Simulation summary

At the TASK level, Ca4SeTe3 [R3m] shows a mean electron effective mass of 1.81 m_e.
According to DFT-HSE06, CuCrSe2 [R3m] has a theoretical band gap of 0.62 eV.
According to DFT-PBEsol, MgZn5Te6 [Pmm2] has a formation energy of -0.46 eV/atom.
At the rSCAN level, CsCl-type CoSi [Pm-3m] shows a net magnetic moment of 0.46 μB/atom.
According to DFT-r2SCAN, PbZn3TeSe3 [Pm] has a formation energy of -0.62 eV/atom.
According to PET-MAD-S 1.6 (machine-learned potential), CsRb2Br3 [P-3m1] (remark: without LO-TO splitting) has a highest zone-center phonon frequency of 107 cm-1.
According to DFT-r2SCAN, MoAgGa2 [P4/mmm] has a resistivity times mean free path, ρλ (along c) of 10.26 10⁻¹⁶ Ω m².
At the DFT-HSE06 level, Ca2NiPd [Fm-3m] (at the lattice parameters of Ca2PtPd) (remark: doubtful: the cells may be in different spin or electronic states, so their differences needn't come from the stated change; without LO-TO splitting) shows a highest zone-center phonon frequency of 208 cm-1.
According to DFT (LDA), sulvanite-type Cu3VTe4 [P-43m] has a volume of 23.4 Å³/atom.
At the DFT-HSE06 level, Mg6NiPtPd4 [I4/mmm] (-0.8% uniaxial strain along [001]) shows a density of states within about 0.4 eV of the Fermi level of 0.246 states/eV per atom, an energy relative to the unstrained cell of 0.309 meV/atom and a uniaxial stress, positive in tension of -0.644 GPa.
At the DFT-PBEsol level, Co3N [P6322] (+0.75% uniaxial strain along [0001]) shows a volume of 9.2 Å³/atom.
At the DFT-PBEsol level, GeHfN2O [Cm] shows a mean electron effective mass of 0.44 m_e.